Computed values

Crystal; Space group; Functional; Remark; Magnetic moment [μ_B/atom]
stannite Cu2ZnSiTe4; I-42m, #121; r2SCAN+rVV10; -; 0.00
MgTiTe; P4/nmm, #129; r2SCAN+rVV10; the magnetic order is undecided; 0.00
GaTi3O6; Cmmm, #65; r2SCAN+U; -; 0.00
TaPt2B; P4/nmm, #129; r²SCAN; -; 0.00
LiLa2In3; P6/mmm, #191; r²SCAN; -; 0.14
RhO2; P-3m1; r2SCAN+rVV10; the magnetic order is undecided; 0.00
Mn2CoGe2; Pnma, #62; r²SCAN; -; 1.54
PtGeF6; Fm-3m; r²SCAN; -; 0.00
Cs3ZnInSn3; P21/m; r²SCAN; -; 0.00
LiNi4O8; F-43m; r²SCAN; -; 0.08
Ta6Co6Si; R-3m, #166; PBEsol; -; 0.00
Y(C2N3)(CN2); Pnma, #62; r2SCAN+rVV10; -; 0.00
Ag3(SeO4)F; P-43m, #215; r²SCAN; -; 0.00
CuSi2; Pmma, #51; r²SCAN; -; 0.00
Pd3H2; P-3m1; r²SCAN; -; 0.00
SrCaRe2O6; Pmc21, #26; HSE06; -; 0.00
Nb4W5Bi; P4/m, #83; r²SCAN; -; 0.00
Ca3Ti3Cu4; Amm2; r²SCAN; -; 0.01
YRhZnSi; Pmmm; r²SCAN; -; 0.00
WNi3Cu2; Pmmn, #59; r²SCAN; -; 0.00
SnSe; I4/m; vdW-DF3-opt2; -; 0.00
Hf2TiNbAl2; P-4m2, #115; r²SCAN; the magnetic order is undecided; 0.00
ZnCo4Fe6GeO16; Cm, #8; r2SCAN+U; -; 1.07
Ni2CuC2; R-3m; r2SCAN+rVV10; the magnetic order is undecided; 0.00